Simulation summary

We ran SevenNet-0 (machine-learned potential) on tetragonal Ba₂NbZrO₆ (P4/mmm) and found that its bulk modulus B_0 is 151 GPa.
We ran LDA on tetragonal ordered Sn₀.₂₅Si₀.₇₅ (P4̄m2) and found that its bulk modulus B_0 is 78 GPa.
We ran PET-OMat-S (machine-learned potential) on hexagonal ordered W₀.₅Mo₀.₅N (P6₃/mmc) and found that its bulk modulus B_0 is 378 GPa.
We ran PBE on Ti3Sn (Pm-3m) and found that its bulk modulus B_0 is 111 GPa.
We ran PET-OMat-S (machine-learned potential) on orthorhombic Fe₂PtPd₂Ni₃ (Pmm2) and found that its bulk modulus B_0 is 121 GPa.
When tetragonal HfO₂ is calculated with PBEsol, the bulk modulus B_0 is 207 GPa. Experimentally, HfO2 (PbCl2 type, Pnma) has a bulk modulus of 340 GPa.
When tetragonal Cs₂AuPCl₆ (P4/mmm) is calculated with PBEsol, the bulk modulus B_0 is 31 GPa.
We ran SevenNet-0+D3(BJ) (machine-learned potential) on orthorhombic ScPb₂TaO₆ (Amm2) and found that its bulk modulus B_0 is 112 GPa.
When Ba2FeNbO6 (P4/mmm) is calculated with PBEsol (remark: not the ground state), the bulk modulus B_0 is 139 GPa.
When monoclinic LiBiHf₂O₆ (C2/m) is calculated with MACE-MPA-0+D3(BJ) (machine-learned potential), the bulk modulus B_0 is 33 GPa.
We ran WC on C11b MoSi₂ and found that its bulk modulus B_0 is 211 GPa. In the lab, it shows a bulk modulus of 188.7 GPa (tetragonal, 298 K, sample density 5.966 g/cm3, about 95% dense).
We ran SevenNet-0 (machine-learned potential) on orthorhombic Sc₂SnO₅ (Cmcm) and found that its bulk modulus B_0 is 148 GPa.
We ran PBE on tetragonal K₂RuMoO₆ (P4/mmm) and found that its bulk modulus B_0 is 171 GPa.
We ran r²SCAN+SOC on cubic Na₂CdGe (F4̄3m) and found that its bulk modulus B_0 is 36 GPa.
When NiZr (Pm-3m) is calculated with r2SCAN, the bulk modulus B_0 is 148 GPa.
When hexagonal YAgSn (P6̄2m) is calculated with PET-OMAD-S (machine-learned potential), the bulk modulus B_0 is 76 GPa.
When rhombohedral TiBiFe₂O₆ (R3) is calculated with CHGNet 0.3.0 (machine-learned potential), the bulk modulus B_0 is 111 GPa.
When orthorhombic ZrTa₃C₄ (Pmm2) is calculated with PET-OMat-S (machine-learned potential), the bulk modulus B_0 is 247 GPa.
When Cu3Mn3BiSb2 (P3m1) is calculated with SevenNet-0 (machine-learned potential), the bulk modulus B_0 is 73 GPa.
When GaAlSb2 (P3m1) is calculated with PET-OMAD-S (machine-learned potential), the bulk modulus B_0 is 49 GPa.
We ran PBEsol+D3(BJ) on cubic GaSb (F4̄3m) (using the InSb cell parameters) and found that its bulk modulus B_0 is 20 GPa. When GaSb (beta-Sn type) is measured, the bulk modulus is 58.8 GPa (high-pressure phase, extrapolated to zero pressure, EDXD).
We ran PET-OMAD-S (machine-learned potential) on TaW4CN4 (P-6m2) and found that its bulk modulus B_0 is 356 GPa.
We ran SevenNet-0 (machine-learned potential) on tetragonal ordered Ba₀.₅Sr₀.₅PbO₃ (P4/mmm) and found that its bulk modulus B_0 is 101 GPa.
We ran PET-OMAD-S+D3(BJ) (machine-learned potential) on Cd5SSe2Te2 (Imm2) and found that its bulk modulus B_0 is 53 GPa.